According to r²SCAN+rVV10, a Zr atom (in C7H11NZr; bonded to N and 5 C, and to 3 O of the surface) of the adsorbed product of the step O-H* + O-Zr(C5H5)(NMe2)2* → (O)2Zr(C5H5)(NMe2)* + HNMe2 (earlier: ZrCp(NMe2)3 binds at O-H and loses NMe2 as HNMe2) on hydroxylated (0001) slab of hexagonal La₂O₃ (OH coverage: 10.0 nm⁻²) (coverage = 0.83/nm2) (remark: one of several forms of this termination; the surface is metastable, as it has a lower form; the product may have lower forms) has a bond length Zr-N of 2.26 Å, a shortest bond length Zr-C of 2.64 Å, a longest bond length Zr-C of 2.66 Å, a shortest bond length Zr-O (to the surface) of 1.94 Å, a longest bond length Zr-O (to the surface) of 2.25 Å and a height above the adsorbate-free surface's top heavy atom of 1.1 Å.